Calculated properties

formula & symmetry & system & method & result \\
\hline
rhombohedral La$_{2}$Rh$_{3}$Zn & R-3m & point defect In$_{\mathrm{Zn}}$, 1 of 4 replaced & mTASK & density of states within about 0.4 eV of the Fermi level 0.413 states/eV per atom \\
orthorhombic Cd$_{2}$MgSTe$_{2}$ & Imm2 & - & PBEsol & volume 30.1 Å³ per atom \\